Simulation summary

| crystal | space group | theory | result |
|---|---|---|---|
| La6PtSe3S2 | C2/m | r2SCAN+rVV10 | interband ε2 at 3 eV 3.1; interband ε2 at 5 eV 6.9 |
| GaPd5Te | P4/mmm | r2SCAN | interband ε2 at 0.5 eV 64; interband ε2 at 0.75 eV 44; interband ε2 at 1 eV 40; interband ε2 at 1.25 eV 38; interband ε2 at 1.5 eV 42; interband ε2 at 2 eV 24 |
| ScY3Se4 | Cmmm | r2SCAN | interband ε2 at 3 eV 1.2; interband ε2 at 5 eV 6.4 |
| SrPt2Si2 | P4/nmm | r2SCAN | interband ε2 at 3 eV 7.4; interband ε2 at 5 eV 6.0 |
| AuPd3Y2Si4 | P-4m2 | r2SCAN | interband ε2 at 3 eV 9.8; interband ε2 at 5 eV 7.3 |
| Au6HfSc5 | Immm | r2SCAN | interband ε2 at 0.5 eV 71; interband ε2 at 0.75 eV 34; interband ε2 at 1 eV 18; interband ε2 at 1.25 eV 10; interband ε2 at 1.5 eV 8.4; interband ε2 at 2 eV 7.5 |
| AgSrBaGe | F-43m | r2SCAN | interband ε2 at 0.5 eV 17; interband ε2 at 0.75 eV 6.3; interband ε2 at 1 eV 7.1; interband ε2 at 1.25 eV 8.1; interband ε2 at 1.5 eV 12; interband ε2 at 2 eV 12 |
| Ga2Cu4TiSc | P4/mmm | r2SCAN | interband ε2 at 3 eV 14; interband ε2 at 5 eV 12 |
| TiTaMnCo | P4mm | r2SCAN | interband ε2 at 0.5 eV 28; interband ε2 at 0.75 eV 15; interband ε2 at 1 eV 18; interband ε2 at 1.25 eV 18; interband ε2 at 1.5 eV 20; interband ε2 at 2 eV 27 |
| Ta2MoTe6 | C2/m | r2SCAN+rVV10 | interband ε2 at 0.5 eV 32; interband ε2 at 0.75 eV 15; interband ε2 at 1 eV 9.5; interband ε2 at 1.25 eV 6.9; interband ε2 at 1.5 eV 5.4; interband ε2 at 2 eV 9.5 |
| Hf4CaSe8 | R-3m | r2SCAN+rVV10 | interband ε2 at 0.5 eV 5.8; interband ε2 at 0.75 eV 0.87; interband ε2 at 1 eV 0.27; interband ε2 at 1.25 eV 0.10; interband ε2 at 1.5 eV 0.04; interband ε2 at 2 eV 0.71 |
| NbTiSi2P2 | P4mm | r2SCAN | interband ε2 at 3 eV 24; interband ε2 at 5 eV 18 |
| Pd5InSe | P4/mmm | r2SCAN | interband ε2 at 0.5 eV 38; interband ε2 at 0.75 eV 34; interband ε2 at 1 eV 43; interband ε2 at 1.25 eV 43; interband ε2 at 1.5 eV 39; interband ε2 at 2 eV 20 |
| ZrPd9Ga2 | P4/mmm | r2SCAN | interband ε2 at 3 eV 13; interband ε2 at 5 eV 6.9 |
| Ag2ZnGa8 | C2/m | r2SCAN | interband ε2 at 3 eV 14; interband ε2 at 5 eV 3.2 |
| Sc2GeSe | R-3m | r2SCAN | interband ε2 at 3 eV 10; interband ε2 at 5 eV 7.8 |
| SnPt2Er | P6_3/mmc | r2SCAN | interband ε2 at 3 eV 9.8; interband ε2 at 5 eV 8.7 |
| CaSr3Si8 | R32 | r2SCAN | interband ε2 at 3 eV 23; interband ε2 at 5 eV 9.3 |
| In2CuIr | Amm2 | r2SCAN | interband ε2 at 3 eV 14; interband ε2 at 5 eV 10 |
| Sn4In2Ir4Ca | I-42m | r2SCAN | interband ε2 at 3 eV 24; interband ε2 at 5 eV 11 |
| Zn8Ni | I4/mmm | r2SCAN | interband ε2 at 0.5 eV 49; interband ε2 at 0.75 eV 49; interband ε2 at 1 eV 43; interband ε2 at 1.25 eV 44; interband ε2 at 1.5 eV 37; interband ε2 at 2 eV 19 |
| ZnRh2Sc6 | Immm | r2SCAN | interband ε2 at 0.5 eV 64; interband ε2 at 0.75 eV 52; interband ε2 at 1 eV 46; interband ε2 at 1.25 eV 33; interband ε2 at 1.5 eV 26; interband ε2 at 2 eV 19 |
| NiCo3 | P-6m2 | r2SCAN | interband ε2 at 3 eV 14; interband ε2 at 5 eV 4.3 |
| CuBa2P2 | C2/m | r2SCAN+rVV10 | interband ε2 at 0.5 eV 0.26; interband ε2 at 0.75 eV 0.56; interband ε2 at 1 eV 1.6; interband ε2 at 1.25 eV 4.7; interband ε2 at 1.5 eV 7.3; interband ε2 at 2 eV 9.4 |